{"compound": "β′-molybdic anhydride", "system": "(001) plane strained biaxially by -0.5%", "method": "r²SCAN", "strain energy [meV per atom]": 0.237, "direction-averaged in-plane stress σip (positive for tension) [GPa]": -0.563}
{"compound": "BiH6Na", "space_group": "#148", "system": "+1.5% (0001) biaxial strain, out-of-plane dimension fixed", "method": "MACE-MPA-0 (machine-learned potential)", "strain energy [meV per atom]": 0.816, "direction-averaged in-plane stress σip (positive for tension) [GPa]": 0.585}
{"compound": "In2Ga2P3As", "space_group": "R3m", "system": "-3% uniaxial strain along [0001]", "method": "GFN1-xTB (tight binding)", "strain energy [meV per atom]": 7.220, "stress along the uniaxial loading direction (positive for tension) [GPa]": -3.100}
{"compound": "N4O4Ta3V", "space_group": "#8", "system": "-3% [010] uniaxial strain", "method": "r²SCAN", "strain energy [meV per atom]": 10.39, "stress along the uniaxial loading direction (positive for tension) [GPa]": -8.182}
{"compound": "wurtzite magnesium telluride", "space_group": "#186", "system": "(0001) plane strained biaxially by -0.5%", "method": "PET-OMat-S (machine-learned potential)", "strain energy [meV per atom]": 0.335, "direction-averaged in-plane stress σip (positive for tension) [GPa]": -0.312}
{"compound": "Na4O5Te", "space_group": "#2", "system": "-3.6% (100) biaxial strain, out-of-plane dimension fixed", "method": "PET-OMat-S+D3(BJ) (machine-learned potential)", "strain energy [meV per atom]": 17.66, "direction-averaged in-plane stress σip (positive for tension) [GPa]": -7.071}
{"compound": "tetragonal tungstia", "space_group": "#129", "system": "(001) plane strained biaxially by -2%", "method": "r²SCAN", "strain energy [meV per atom]": 16.39, "direction-averaged in-plane stress σip (positive for tension) [GPa]": -8.895}
{"compound": "GeO4Si", "space_group": "#5", "system": "-3% (001) biaxial strain, out-of-plane dimension fixed", "method": "LDA", "strain energy [meV per atom]": 6.434, "direction-averaged in-plane stress σip (positive for tension) [GPa]": -2.579}
{"compound": "Ga5AlSb6", "space_group": "P3m1", "system": "-0.75% biaxial strain in the (11-20) plane", "method": "PBEsol", "strain energy [meV per atom]": 1.151, "direction-averaged in-plane stress σip (positive for tension) [GPa]": -0.815}
{"compound": "beta-platinic oxide", "space_group": "#58", "system": "(001) plane strained biaxially by +2.4%", "method": "PBE", "strain energy [meV per atom]": 12.54, "direction-averaged in-plane stress σip (positive for tension) [GPa]": 7.619}
{"compound": "VMoO5 (vanadyl molybdate)", "space_group": "#85", "system": "+3.6% shear, axes [001] and [110]", "method": "PET-OMat-S (machine-learned potential)", "strain energy [meV per atom]": 0.816, "shear stress [GPa]": 0.594}
{"compound": "W2MoSi6", "space_group": "C222", "system": "+2.4% uniaxial strain along [100]", "method": "r²SCAN", "strain energy [meV per atom]": 9.244, "stress along the uniaxial loading direction (positive for tension) [GPa]": 8.933}
{"compound": "AsRuSb", "space_group": "#31", "system": "(010) plane strained biaxially by +2%", "method": "PET-OMat-S (machine-learned potential)", "strain energy [meV per atom]": 10.23, "direction-averaged in-plane stress σip (positive for tension) [GPa]": 4.125}
{"compound": "CdZnS2", "space_group": "P3m1", "system": "+2% uniaxial strain along [0001]", "method": "PET-OMAD-S (machine-learned potential)", "strain energy [meV per atom]": 2.624, "stress along the uniaxial loading direction (positive for tension) [GPa]": 1.984}
{"compound": "N5Ti3V2", "space_group": "#71", "system": "-1.5% uniaxial deformation along [100], cell otherwise fixed", "method": "PET-MAD-S 1.6 (machine-learned potential)", "strain energy [meV per atom]": 3.064, "stress along the uniaxial loading direction (positive for tension) [GPa]": -7.276}
{"compound": "Sb2Te3 (diantimony tritelluride)", "system": "2D sheet, biaxial in-plane strain ε = +0.5%", "method": "LDA", "strain energy [meV per atom]": 0.346, "avg. in-plane σ2D (tension > 0) [N/m]": 0.403}
{"compound": "HfO8Zr3", "space_group": "#38", "system": "+2.25% [010] uniaxial strain", "method": "PBE", "strain energy [meV per atom]": 3.464, "stress along the uniaxial loading direction (positive for tension) [GPa]": 4.375}
{"compound": "brookite TiO2", "space_group": "Pbca", "system": "+3% biaxial strain in the (100) plane", "method": "rigid-ion Morse (force field)", "strain energy [meV per atom]": 20.63, "direction-averaged in-plane stress σip (positive for tension) [GPa]": 9.623}
{"compound": "MgO4Zn3", "space_group": "#156", "system": "(0001) plane strained biaxially by -1%", "method": "LDA", "strain energy [meV per atom]": 1.554, "direction-averaged in-plane stress σip (positive for tension) [GPa]": -2.201}
{"compound": "wurtzite aluminium arsenide", "space_group": "#186", "system": "+3% (0001) biaxial strain, out-of-plane dimension fixed", "method": "rev-vdW-DF2", "strain energy [meV per atom]": 20.92, "direction-averaged in-plane stress σip (positive for tension) [GPa]": 4.452}
{"compound": "Co2OSSb2", "space_group": "#6", "system": "(010) plane strained biaxially by +1.5%", "method": "PBE", "strain energy [meV per atom]": 4.325, "direction-averaged in-plane stress σip (positive for tension) [GPa]": 2.816}
{"compound": "Mo3N4Ti", "space_group": "#10", "system": "(100) plane strained biaxially by -1.6%", "method": "MACE-MPA-0 (machine-learned potential)", "strain energy [meV per atom]": 11.34, "direction-averaged in-plane stress σip (positive for tension) [GPa]": -11.49}
{"compound": "La2O3 (lanthanum sesquioxide)", "space_group": "#164", "system": "(10-10) plane strained biaxially by -1.2%", "method": "PET-MAD-S 1.6 (machine-learned potential)", "strain energy [meV per atom]": 1.476, "direction-averaged in-plane stress σip (positive for tension) [GPa]": -1.291}
{"compound": "ZrTiO4 (zirconium titanate)", "space_group": "#65", "system": "(100) plane strained biaxially by +0.8%", "method": "rigid-ion Morse (force field)", "strain energy [meV per atom]": 2.163, "direction-averaged in-plane stress σip (positive for tension) [GPa]": 3.681}